Calculated properties

At the CCSD(T)//ωB97X-D3(BJ) level, the gas-phase dissociation Se(NMe2)(OH) → Se(NMe2) + OH (remark: not checked against measurements) shows a D_0 of 2.64 eV.

According to PBE0-D3(BJ)//ωB97X-D3(BJ), the gas-phase dissociation Rh(CO)(NO) → Rh(NO) + CO (remark: not checked against measurements) has a D_0 of 2.06 eV.

At the PBE0-D3(BJ)//ωB97X-D3(BJ) level, the gas-phase dissociation Ir(EtCp)(CO) → Ir(CO) + EtCp (remark: not checked against measurements; a ground state's spin is unsure) shows a D_0 of 3.24 eV.

At the PBE0-D3(BJ)//ωB97X-D3(BJ) level, the gas-phase dissociation Ni(iPr-amd) → Ni + iPr-amd (iPr-amd: N,N'-diisopropylacetamidinato) (remark: not checked against measurements) shows a D_0 of 3.12 eV.

According to ωB97M-V//ωB97X-D3(BJ), TaCl5(AsH3) → TaCl5 + AsH3 (gas phase) (remark: not checked against measurements) has a D_0 of 0.47 eV.

According to B2GP-PLYP-D3(BJ)//ωB97X-D3(BJ), the gas-phase dissociation HfCl3(dmp) → HfCl3 + dmp (dmp: 3-dimethylaminopropyl) (remark: not checked against measurements) has a D_0 of 4.29 eV.

At the ωB97M-V//ωB97X-D3(BJ) level, the gas-phase dissociation Ga(Me-amd) → Ga + Me-amd (Me-amd: N,N'-dimethylacetamidinato) (remark: not checked against measurements) shows a D_0 of 3.61 eV.

According to B2GP-PLYP-D3(BJ)//ωB97X-D3(BJ), the gas-phase dissociation CoF2Cl → CoF2 + Cl (remark: not checked against measurements) has a D_0 of 1.71 eV.